Q: What does r²SCAN give for Y2AuZn2 (C2/m)?
A: The unscreened intraband plasma energy is 3.32 eV, the lowest of the three principal unscreened plasma energies is 2.49 eV, the first (lowest) plasmon energy is 12.64 eV, the plasmonic figure of merit −ε′/ε″ at 633 nm is 0.83, the solar absorptance αs (opaque) is 36 % and the luminous transmittance T_lum for a 10 nm thin film is 41 %.

Q: What does r²SCAN give for TaNb5Rh2 (P-4m2)?
A: The DOS(EF) is 0.51 per eV per atom.